NiHf₃S₆ in R3̄
functional: DFT-r2SCAN
calculated band gap: 0.00 eV

Gd₅Sc₃O₁₂ in P2₁/c
functional: DFT-HSE06
calculated band gap: 6.01 eV

Ba₃Si₄P₆ in P2₁/m
functional: TASK
calculated band gap: 1.24 eV

Dy₆ReO₁₂ in R3̄
functional: DFT-HSE06
remark: 4f levels left out
calculated band gap: 1.64 eV

TlAgBi₂SnS₅ in R3m
functional: DFT-HSE06
calculated band gap: 0.87 eV

LiAsTe₂ in R3̄
functional: DFT-r2SCAN
calculated band gap: 1.11 eV

Ti₃SnO₈ in Immm
functional: DFT-HSE06
calculated band gap: 3.39 eV

Cd₂Si₃Se₈ in P4̄
functional: DFT-r2SCAN
calculated band gap: 2.27 eV